First-principles data

[MS0] Ba2IrPtS6 in Fm-3m: calculated band-gap energy = 0.00 eV